Computed values

Task: estimate the HSE06 result for AlAg3 in Cmmm.
Answer: formation energy from the elements 0.0 eV atom⁻¹

Task: estimate the PBEsol result for Co2RhTi3 in P4/mmm.
Answer: formation energy from the elements -0.5 eV atom⁻¹

Task: estimate the rMS-RPBEl result for Ta2NbRe in Fm-3m.
Answer: formation energy from the elements -0.2 eV atom⁻¹

Task: estimate the SCAN result for Pd2LaSrAs2 in P-3m1 (remark: doubtful: it includes the strain energy of another functional's geometry).
Answer: formation energy from the elements -1.3 eV atom⁻¹

Q: What does r2SCAN give for ordered LaSe0.75S0.25 in Pm-3m?
A: The formation energy from the elements is -2.3 eV atom⁻¹.

Task: estimate the optB88-vdW result for Pd2LiH in Fd-3m.
Answer: formation energy from the elements -0.1 eV atom⁻¹

Q: What does MS1 give for Al3RuMo2 in P6_3/mmc (remark: doubtful: it includes the strain energy of another functional's geometry)?
A: The formation energy from the elements is -0.3 eV atom⁻¹.

Task: estimate the PBEsol result for MgCa2Se3 in Immm.
Answer: formation energy from the elements -1.8 eV atom⁻¹

Q: What does r²SCAN+rVV10 give for W2Nb2VTaC6 in Amm2?
A: The formation energy from the elements is -0.4 eV atom⁻¹.

Task: estimate the PBEsol result for GaAsO4 in F-43m.
Answer: formation energy from the elements -1.4 eV atom⁻¹
In experiments on GaAsO4 (P3121), the formation enthalpy is -240.6 kcal/mol (298 K).

Q: What does MS2 give for Ti2Te in I4/mmm?
A: The formation energy from the elements is -0.5 eV atom⁻¹.

Q: What does LDA give for ReSTe in F-43m (remark: doubtful: it includes the strain energy of another functional's geometry)?
A: The formation energy from the elements is -0.5 eV atom⁻¹.

Task: estimate the HSE06+D3(BJ) result for Nb2PdS4Se2 in C2/m.
Answer: formation energy from the elements -1.0 eV atom⁻¹

Q: What does r²SCAN+D3(BJ) give for ordered VTe1.75Se0.25 in P3m1?
A: The formation energy from the elements is -0.5 eV atom⁻¹.

Task: estimate the r2SCAN result for BiSb3Ge2O10 in P1.
Answer: formation energy from the elements -1.5 eV atom⁻¹

Task: estimate the HSE06 result for NbHf3CN3 in Pmm2 (remark: doubtful: it includes the strain energy of another functional's geometry).
Answer: formation energy from the elements -1.5 eV atom⁻¹